Computed values

According to ωB97M-V//r2SCAN+rVV10, the reaction O-SiH2(NEt2)* + OH → O-SiH2(OH)* + NEt2 (ligand's substitution by a radical; following O-H* + SiH2(NEt2)2 → O-SiH2(NEt2)* + HNEt2; the grafted Si is bonded to one O of the surface) on α-cristobalite SiO2(101) surface with a single-silanol density of 4.9 nm⁻² (periodic surface cell, 1.63 nm²) (remark: not checked against measurements) has a reaction energy from separated reactants to separated products of -1.21 eV, a reaction energy for the lowest-energy site found, between separated reactants and separated products of -1.50 eV, a ΔE_rxn from the separated reactants to the adsorbed products, prior to desorption of -1.95 eV and a product desorption energy of 0.74 eV. At the HSE06//r2SCAN+rVV10 level, Pd (isolated adatom) on HfO2 (monoclinic, bare (-111) face) (remark: the same calculation in r2SCAN+rVV10 missed its lab check on barriers) shows a hopping diffusion barrier E_hop along the lowest-barrier direction of 0.401 eV. According to PBEsol on HSE06 geometries, Ca on Zr's site next to Ti on Zr's site in monoclinic ZrO2 (P21/c) (charge -1, spin 1/2, about C1 symmetry, nucleus: Zr with 7 O at 1.99 to 2.35 Å, 2.19 Å from the atom with the most spin) (remark: this charge is never the stable one; the isotropic part is numerically unsure by about 3 MHz; the isotropic part lacks core polarization) has a ⁹¹Zr isotropic hyperfine coupling constant of 8.85 MHz. At the DFT-HSE06 level, Mg on Al's site next to interstitial H in theta-Al2O3 (C2/m) (charge -1, spin 1/2, on the Al site with 6 O at a mean 1.93 Å, about C1 symmetry, nucleus: Al with 4 O at 1.77 to 1.79 Å and 1 H at 1.99 Å, 1.99 Å from the atom with the most spin) (remark: this charge is never the stable one; the sign means little, as η is near 1) shows a ²⁷Al nuclear quadrupole coupling constant (NQCC) of 5.03 MHz and a quadrupole asymmetry parameter of 0.98. According to r2SCAN+rVV10//rev-vdW-DF2, MoF dissociation (MoF* → Mo* + F*) on Mo3Si(110), Si terminated, at an Si precoverage of 14.8 per nm² (cell cross-section 1.35 nm^2) (remark: this method puts whole depositions too far uphill; the surface itself rearranges; the layer rearranges into a higher form than its reference, and a lower one may exist; an adsorbed state may be short-lived; the layer has a lower arrangement that the search missed) has a ΔrE for separately adsorbed species of 0.28 eV. According to spin-polarized r2SCAN+rVV10 on geometries relaxed without spin, a shorted capacitor of wurtzite Al0.67Sc0.33N (0001) between Pt(111) electrodes (8 cation planes thick, ordered alloy with zigzag chains of the rarer cation, fcc Pt strained to fit the film, abrupt single-domain model, polarized from bottom to top, with one added H atom in the bottom electrode, one per 55 Å², neutral cell) (remark: not checked against measurements) has an added-H formation energy with H2 at 0 K as reference, no corrections of 0.26 eV. According to PBEsol on HSE06 geometries, a manganese–phosphorus defect pair (Mn_Ga–P_N) in wurtzite gallium nitride (P6_3mc, no. 186) (charge 0, spin 2, about C3v symmetry, nucleus: Ga with 4 N at 1.94 to 2.01 Å, 4.65 Å from the atom with the most spin) has a ⁶⁹Ga quadrupolar coupling constant CQ of 12.0 MHz and a site spin magnetisation (Voronoi-cell integration) of 0.001 electrons. At the PBEsol on HSE06 geometries level, interstitial titanium in cubic gallium arsenide (charge +2, spin 1, about C3v symmetry, nucleus: As with 4 Ga at 2.49 to 2.56 Å and 1 Ti at 2.80 Å, 2.8 Å from the atom with the most spin, mean of 3 alike) shows an eQV_zz/h at the ⁷⁵As nucleus of 32.0 MHz and a site spin magnetisation (Voronoi-cell integration) of 0.027 electrons. According to ωB97M-V/C-PCM//B3LYP-D4, OH⁻-mediated In–As bond scission in the InAs model cluster In(OH)2(H2O)-AsH2 in water (no explicit water beyond the model, etchant concentration 1 mol·L⁻¹, hydrolysis mechanism) (remark: this method missed its lab check; includes the metal's uptake of water; the metal may hold too few waters; with so few waters the separated reactants lie too high, so the etchant seems too reactive) has a complexation free energy at 25 °C (reactant complex minus separated reactants) of -116.4 kJ mol⁻¹, a ΔG‡ of the first step (concerted In–O formation and In–As cleavage) measured from the separated reactants at 25 °C of -11.7 kJ mol⁻¹, a ΔG(INT) relative to reactants at infinite separation, bond broken, no new group other than water on the metal, 25 °C of -13.9 kJ mol⁻¹, a Gibbs free energy of the second transition state (H transfer) relative to the separated reactants at 25 °C of -13.1 kJ mol⁻¹ and a ΔG(separated reactants → product complex) at 25 °C of -57.7 kJ mol⁻¹. According to ωB97M-V//ωB97X-D3(BJ), the gas-phase ligand exchange SiH(N(CH3)2)3 + BH3 → SiH2(N(CH3)2)2 + BH2N(CH3)2 (remark: not checked against measurements) has an enthalpy barrier at 298 K with respect to the free reactants on the singlet potential energy surface of -39.4 kJ mol⁻¹. At the r2SCAN with HSE06 band edges level, interstitial silicon in zinc blende boron phosphide (F-43m, no. 216) (remark: a lower state may be missing; an unsure finite-size correction; unreliable, as a larger cell changes the relaxation energy greatly) shows a lattice reorganization energy λ (e⁻ capture, initial q = +2) of 0.58 eV. At the harmonic transition-state theory on rev-vdW-DF2 level, the reaction Ru(EtCp)(dmpd)* → Ru(CH3C(CH)CHC(CH2)CH3)(EtCp)* + H* on Ru(10-15) (dmpd: 2,4-dimethylpentadienyl) (remark: this method missed its lab check on barriers; an adsorbate's ring lies on the surface, and has nearly left its metal) shows a log10 kb (s⁻¹ per site, unit coverages) at 300 °C of -3.5. At the DFT-HSE06 level, a zirconium atom occupying a gallium lattice site in cubic Ga7AlAs8 (F-43m, no. 216) (ordered alloy, 24g site, 4 As neighbours at a mean 2.46 Å) (remark: this method missed its lab check) shows a highest stable charge state of 1 e and a lowest stable charge state of 0.00 e. According to optB86b-vdW on r2SCAN geometries, Sc migration by the vacancy mechanism in Ir (Fm-3m) (on Ir's site, paired with a vacancy of Ir) (remark: not checked against measurements) has a migration barrier in all three dimensions of 2.44 eV, a highest saddle-point energy for solute jumps, relative to the most stable solute–vacancy pair of 1.13 eV and an impurity–vacancy binding energy (positive if attractive) of -0.04 eV. According to DFT-r2SCAN, an O atom (bonded to 2 In and 1 Ga; to 2 In, 1 Ga and 1 Zn without the defect; 3.36 Å from the defect) at an O vacancy with one H 4.8 Å away (charge -1; as H on metal; the missing O was bonded to 1 In and 2 Zn; the metals nearest to the vacant site are In at 1.4 Å, Zn at 2.0 Å, Zn at 2.5 Å, Zn at 3.1 Å and Zn at 3.3 Å) in amorphous oxide with a metal composition of In:Ga:Zn = 1:1:2 (remark: not checked against measurements; a learned potential made the glass; metals trap two of the electrons, and in HSE06 such forms are almost never as stable as charge +1; without the cell's charged background, about 0.2 eV higher per unit of positive charge; with the core hole its sign may differ) has an initial-state contribution to the O 1s binding energy shift from the average over O atoms in the defect-free film of 0.36 eV and a defect-induced initial-state shift in the O 1s binding energy of the same atom of -0.53 eV. At the ωB97X-D3(BJ) level, the product complex of the gas-phase ligand exchange Sn(N(CH3)2)4 + AlCl3 → Sn(N(CH3)2)3Cl + Al(N(CH3)2)Cl2 (singlet spin state) shows a Sn-N internuclear distance for the bond broken in going from reactants to products of 2.33 Å, a Sn-N Mayer bond order (bond broken by the reaction) of 0.44, an Al-Cl internuclear distance for the bond broken in going from reactants to products of 4.89 Å, an Al-Cl Mayer bond order (bond broken by the reaction) of 0.00, a separation of the tin and chlorine atoms between which the reaction forms a bond of 2.43 Å and a Mayer bond order of the new Sn–Cl bond made by the reaction of 0.93. According to r2SCAN with semicore states, an O atom (bonded to 2 In and 2 Ga at 1.94 to 2.46 Å) in amorphous oxide with a metal composition of In:Ga:Zn = 3:2:1 (defect-free, melt-quenched sample 3) (remark: such values missed their lab check; a learned potential made the glass) has a ¹⁷O QCC (C_Q) of 4.90 MHz. According to DFT-r2SCAN, a Zn atom (with a share of the trapped electrons; neighbours O at 1.98, 2.01 and 2.16 Å; nearest metal Zn at 2.55 Å; 1.67 Å from the defect) at an O vacancy (charge 0; the missing O was bonded to 1 In, 1 Ga and 2 Zn; nearest metals Zn at 1.6 Å, Zn at 1.7 Å, In at 2.2 Å, Ga at 2.4 Å and Zn at 2.8 Å) in amorphous oxide with a metal composition of In:Ga:Zn = 1:3:6 (remark: such values missed their lab check; a learned potential made the glass) has a C_Q (e²qQ/h) of ⁶⁷Zn of 21.1 MHz and a η (EFG) of 0.46. According to r2SCAN+rVV10, the etch step *Al + *NH + HF(g) + NH3(g) → *Al-F + *NH-H + NH3(g) (HF splitting its H-F bond over Al and NH, with NH3 as the proton's relay) on AlN(10-10) passivated with a single NH2 on every outermost Al and a single H on every outermost N (supercell cross-section 0.93 nm²) has a theoretical electronic band gap of the thin slab prior to the step, with surface states included of 4.14 eV. At the DFT-r2SCAN level, interstitial potassium in quartz-type germanium dioxide (in the most stable geometry along its diffusion pathway) (remark: not checked against measurements) shows a relaxation volume in charge state +1 with the Fermi level at the valence band maximum of 32.4 Å^3 and a defect relaxation volume in charge state +1 at EF = E_CBM of 39.1 Å^3. At the ωB97M-V/SMD//B3LYP-D4 level, the aqueous cleavage of the Si-Ge bond of Si(OH)-Ge at a corner of a ten-atom cage cut from silicon and capped with H, as on a (111) face, with Si elsewhere (a cluster model of SiGe) by F⁻ (associative pathway, 3 additional explicit waters, etchant concentration 1 mol/L) (remark: this method missed its lab check; ωB97M-V's barriers for Ge and SiGe are far above those from measured etch rates) shows a ΔG‡ at 25 °C (maximum rise in G from the reactants or any prior minimum) of 55.6 kJ mol⁻¹, a per-bond log10 TST rate (rate in s⁻¹) for 1 M etchant at T = 25 °C of 3.1 and a log_10 of the per-bond second-order Eyring rate constant (M⁻¹ s⁻¹) at 25 °C in the dilute limit of 3.1. At the B3LYP-D4/C-PCM level, the first intermediate in the aqueous oxidation of the Si-Si bond of SiF3-SiH2PH2 (a cluster model of phosphorus-doped silicon) by H2O2 (3 further explicit waters, etchant at 1 mol/L, multistep oxidation; at this point: adduct) shows an interatomic distance r(Si-Si) for the bond to the departing group of 2.345 Å, a new Si–O bond length of 2.023 Å and a ∠(new ligand–central atom–leaving group) of 87 deg. At the DFT-r2SCAN level, an In atom (bonded to 5 O; 3.66 Å from the defect) at an O vacancy holding two H (charge 0; as two H on metals; the missing O was bonded to 3 In and 1 Zn; nearest metals In at 2.1 Å, In at 2.1 Å, Zn at 2.3 Å, In at 2.5 Å and Zn at 2.9 Å) in amorphous oxide with a metal composition of In:Ga:Zn = 3:1:1 (remark: not checked against measurements; a learned potential made the glass; with the core hole its sign may differ) shows an initial-state contribution to the In 1s binding energy shift from the average over In atoms in the defect-free film of 0.32 eV and a defect-induced initial-state shift in the In 1s binding energy of the same atom of -0.06 eV. At the DD-r2SCAN level, a tantalum–vacancy defect pair (Ta_Hf–V_O) in HZO (HfZrO4) (Pc, no. 7) (alloy with ordered site occupancies, energetically preferred defect structure taken separately for each charge) (remark: the supercell may bias an open shell's anisotropy; not checked against measurements) shows a slope of the defect formation energy versus biaxial strain in the (001) plane (tensile positive) for charge state 0 of 44 meV/% and a strain derivative of the defect formation energy under uniaxial tension along [100], charge state 0 of 17 meV/%.